Computed values

Task: estimate the GGA-PBEsol result for AgMn4O8 (R-3m) (+2.4% uniaxial strain along [11-20]) (remark: doubtful).
Answer: DOS within ~0.4 eV of E_F 0.335 states/eV per atom and spin polarization near the Fermi level -93.73 %